{"formula": "MoO(NH)(OH)Cl2_ads → MoO(NH)Cl2_ads + OH_ads on Mo2N(001) (β phase, Mo/N surface termination)", "xc": "harmonic transition-state theory on optB88-vdW//rev-vdW-DF2", "remark": "the same calculation in rev-vdW-DF2 missed its lab check on barriers", "200 °C forward rate constant, log10(k/s⁻¹)": 6.9, "300 °C forward rate constant, log10(k/s⁻¹)": 7.9, "400 °C forward rate constant, log10(k/s⁻¹)": 8.7, "common logarithm of the rate constant of the back reaction in s⁻¹ per site, at 300 °C and unit coverages": 5.0}
{"formula": "reaction Me-amd* → CH3NC(CH2)NCH3* + H* on Ru(10-11)", "case": "Me-amd: N,N'-dimethylacetamidinate", "xc": "harmonic transition-state theory on RPBE//rev-vdW-DF2", "200 °C forward rate constant, log10(k/s⁻¹)": 5.6, "300 °C forward rate constant, log10(k/s⁻¹)": 6.9, "400 °C forward rate constant, log10(k/s⁻¹)": 7.8, "common logarithm of the rate constant of the back reaction in s⁻¹ per site, at 300 °C and unit coverages": 6.2}